First-principles data

According to BLYP, tetragonal NbAsO5 [P4/nmm, #129] (remark: doubtful) has a hole mass (harmonic mean over directions) of 2.486 m_e.
At the PBE+D3(BJ) level, NiO2 [R-3m] (+2.4% biaxial strain in the (0001) plane) (remark: doubtful) shows a hole mass (harmonic mean over directions) of 3.876 m_e.